C₇H₅Br₂NO₂ (P1̄, No. 2), at 2 GPa by r2SCAN+D3(BJ) -> harmonic average of the effective mass of holes over crystal directions 2.343 mₑ
lead sulfide (PbS) (P6₃mc, No. 186) by r2SCAN+rVV10 -> harmonic average of the effective mass of holes over crystal directions 0.400 mₑ; vs expt.: PbS (Fm-3m): hole mass 0.1 m_e (approximate)
wurtzite ZnTe (P63mc), +1.5% biaxial strain in the (11-20) plane by PBEsol+D3 -> harmonic average of the effective mass of holes over crystal directions 0.230 mₑ, strain energy 3.705 meV per atom, mean in-plane stress (negative in compression) 1.328 GPa; vs expt.: unstrained ZnTe (zincblende, F-43m): hole mass 0.65 m_e (300 K)
Sc2Al3BN6 (R3), +1% biaxial strain in the (0001) plane by HSE06 (remark: doubtful) -> harmonic average of the effective mass of holes over crystal directions 2.576 mₑ